DFT results

V2GaC MAX phase; DFT (LDA); average DOS within approximately ±0.4 eV of the Fermi level 0.578 states/eV per atom